Simulation summary

LAK with a full core hole on r2SCAN geometries gives an O atom (neighbours Ga at 1.91 Å (which has 5 O), Zn at 1.97 Å (4 O), Zn at 2.13 Å (4 O), In at 2.15 Å (5 O)) in low-density non-crystalline InGaZnO4 (mass density 5.53 g/cm³) (melt-quench model no. 5, without defects, 1 eV smearing, energy calibration from the experimental ZnO peak position) (remark: not checked against measurements; a learned potential made the glass) an O K-edge peak absorption cross section (single peak) of 1.18 Mb.
PBEsol gives a single Pd adatom at a close-packed step on vicinal Rh(100) (remark: the same calculation in r2SCAN+rVV10 missed its lab check on metal adatoms) an atomic adsorption energy at the ascending step edge, relative to the free atom (negative if bound) of -4.635 eV.
transition-state theory on PBEsol with r2SCAN+rVV10's prefactor gives an isolated Zn adatom on H-terminated Si(100)-(2×1) (one H per dimer atom) (remark: the same calculation in r2SCAN+rVV10 missed its lab check on barriers; the prefactor is assumed, and may be tenfold off) a rate constant k_hop(25 °C) per path, second easiest direction of 4.7e+07 s⁻¹, a rate constant k_hop(100 °C) per path, second easiest direction of 5.5e+08 s⁻¹, a rate constant k_hop(250 °C) per path, second easiest direction of 9e+09 s⁻¹ and a rate constant k_hop(400 °C) per path, second easiest direction of 4.3e+10 s⁻¹.
HISS gives N on O's site next to a vacancy of Ga in β-Ga2O3 (C2/m) (on the Ga site with 4 O neighbours at a mean 1.84 Å and the O site with 3 Ga neighbours at a mean 1.87 Å, net spin 0 μB at charge +2 and 1 μB at charge +1) (remark: one charge is never the lowest (negative U); the same atoms are lower as another defect; it has rearranged away from the named sites) a mass-weighted atomic displacement between the relaxed +2 and +1 charge states of 2.90 amu^½ Å and a maximum ionic displacement between the +2 and +1 charge states of 0.19 angstrom.